Computed values

Calculations on a neutral P(W) center in monoclinic WP₂ (36-atom host supercell, P-rich regime) with r2SCAN yield a formation energy of 2.2 eV.